Calculated properties

α-cristobalite SiO2(101) surface with 4.9 single silanol groups per nm², band of the bend of OH bonded to Si (mixed with the Si-O stretch of OH bonded to Si; the lower in wavenumber of 2 such; 3 modes per cell) at the reacting site after the step O-H* + Hf(OiPr)4 → O-Hf(OiPr)3* + iPrOH, slab model with a cell area of 1.6 nm² by rev-vdW-DF2 (remark: such values missed their lab check in r2SCAN+rVV10; the product may have lower forms) => harmonic wavenumber (intensity-weighted mean) 869 cm-1
bixbyite In2O3 (Ia-3), Zr on In's site next to a vacancy of In, charge -1, spin 1/2, on the In site with 6 O at a mean 2.18 Å and the In site with 6 O at a mean 2.19 Å, about C1 symmetry, nucleus: O with 4 In at 2.14 to 2.27 Å, 2.67 Å from the atom with the most spin by HSE06 (remark: this charge is never the stable one) => isotropic ¹⁷O hyperfine coupling a -3.78 MHz, axial ¹⁷O hyperfine coupling b (A∥ = a + 2b) -7.40 MHz, quadrupole coupling eQVzz/h of ¹⁷O 1.66 MHz, field-gradient asymmetry η 0.83, net spin on the atom (in its Voronoi cell) 0.038 electrons, net s spin on the atom (in its PAW sphere) 0.001 electrons
SiO2/GaN(1-100) stack, Ga atom (bonded to 1 H at 1.54 Å and 3 N at 1.97 to 2.01 Å; bonded to the added H; 0.7 Å into the GaN from the interface) at an N vacancy with added 2 H (charge 0; spin moment 1 μB; 0.3 Å into the amorphous SiO2 from the interface) in a stack by r²SCAN ΔSCF on HSE06 geometries (remark: atoms' shifts narrowly missed their lab check; one small model of the interface; the mean of any spin-split line; atoms move off their sites; a lower structure may be missing) => core-level Ga 2p binding-energy shift (relative to the mean line inside the GaN without the defect) -0.16 eV
bare Mo(110), surface Mo atom (bonded to 10 Mo, and to N of the adsorbate; 0.2 Å above the adsorbate-free surface's top heavy atom; one of 3 alike) beside intact adsorbed Zr(NEtMe)4, coverage 0.65 per nm² by RPBE ΔSCF on r²SCAN+rVV10 geometries (remark: its lab check passed, but had no case like this) => core-level Mo 3d5/2 binding energy (from the Fermi level, calibrated to one measured line) 227.76 eV, core-level Mo 3d5/2 binding-energy shift (relative to the substrate's own line) -0.13 eV
zinc-blende GaAs (F-43m), S on As's site next to a vacancy of Ga, charge -1, spin 1/2, about Cs symmetry, nucleus: As with 4 Ga at 2.45 to 2.47 Å, 4.16 Å from the atom with the most spin, mean of 2 alike by r²SCAN on HSE06 geometries (remark: rough, as it's sensitive to the k-mesh) => quadrupole coupling eQVzz/h of ⁷⁵As -5.74 MHz
single H adatom on uncoated RuO2(110) by transition-state theory on r²SCAN+rVV10 with rev-vdW-DF2's prefactor (remark: this method missed its lab check on barriers; the slab's magnetism may be an artefact) => rate per path of hopping in the second easiest direction (25 °C) 3.3e-24 s⁻¹, rate per path of hopping in the second easiest direction (100 °C) 7.6e-17 s⁻¹, rate per path of hopping in the second easiest direction (250 °C) 2e-08 s⁻¹, rate per path of hopping in the second easiest direction (400 °C) 0.00093 s⁻¹
gas-phase ligand transfer Zr(N(CH3)2)4 + Si2H6 -> ZrH(N(CH3)2)3 + CH3N(CH3)SiH2SiH3 by ωB97M-V//ωB97X-D3(BJ) (remark: not checked against measurements) => reaction enthalpy at 298 K 49.5 kJ/mol, Gibbs energy of reaction at 100 °C and 1 bar 43.3 kJ/mol, Gibbs energy of reaction at 200 °C and 1 bar 40.8 kJ/mol, Gibbs energy of reaction at 300 °C and 1 bar 38.2 kJ/mol, Gibbs energy of reaction at 400 °C and 1 bar 35.4 kJ/mol
β-Si3N4(0001), bare and reconstructed, one impact of a neutral 25 eV He atom, normal impact, in-plane distance from the aim point 1.78 Å for N (depth 0.8 Å) and 0.46 Å for Si (depth 1.9 Å), sample at 0 K, depths referenced to the topmost host atom, negative outward by r²SCAN molecular dynamics (remark: the pseudopotentials make the closest collision's repulsion too low; one trajectory, not a mean) => kinetic energy of the projectile (at 11.3 fs) 11.76 eV, kinetic energy of the projectile (at 13.9 fs) 15.24 eV, kinetic energy of the projectile (at 21 fs) 14.17 eV, kinetic energy of the projectile (at 28.6 fs) 15.27 eV, kinetic energy of the projectile (at 35.6 fs) 16.43 eV, kinetic energy of the projectile (at 42.5 fs) 16.50 eV
HfZrO4 (Pc), Co on Hf's site, polar orthorhombic phase, Hf and Zr in alternate (001) planes, charge -3, spin 1, about C1 symmetry, nucleus: O with 2 Zr at 2.09 to 2.14 Å and 1 Hf at 2.16 Å, 2.42 Å from the atom with the most spin by HSE06 => principal ¹⁷O hyperfine value (smallest in size) -7.13 MHz, principal ¹⁷O hyperfine value (middle in size) -7.24 MHz, principal ¹⁷O hyperfine value (largest in size) -11.3 MHz, core-polarization part of the isotropic ¹⁷O hyperfine coupling 0.43 MHz
sapphire (Al2O3), fluorine-for-oxygen substitution neighboring a chlorine-for-oxygen substitution, global-minimum configuration found for each charge state by DD-r²SCAN (remark: the pair may not be bound; not checked against measurements) => lowest principal value of the elastic dipole (positive if it expands the crystal) (charge +2, Fermi level at the valence band top) 13.6 eV, middle principal value of the elastic dipole (positive if it expands the crystal) (charge +2, Fermi level at the valence band top) 19.5 eV, highest principal value of the elastic dipole (positive if it expands the crystal) (charge +2, Fermi level at the valence band top) 43.4 eV
gaseous OsO2Cl2, name: dichlorodioxoosmium by G0W0@ωB97X-D3(BJ)//ωB97X-D3(BJ) (remark: not checked against measurements) => binding energy of occupied level 13 (counted from the highest, with levels of like energy grouped) 25.7 eV, binding energy of occupied level 14 (counted from the highest, with levels of like energy grouped) 30.1 eV, binding energy of occupied level 15 (counted from the highest, with levels of like energy grouped) 31.0 eV
isolated Ni adatom on Cu(100) under 1.5% biaxial tensile strain by transition-state theory on PBEsol with r²SCAN+rVV10's prefactor (remark: not checked against measurements) => rate per path of hopping in the easiest direction (25 °C) 0.0018 s⁻¹, rate per path of hopping in the easiest direction (100 °C) 2.1 s⁻¹, rate per path of hopping in the easiest direction (250 °C) 6700 s⁻¹, rate per path of hopping in the easiest direction (400 °C) 590000 s⁻¹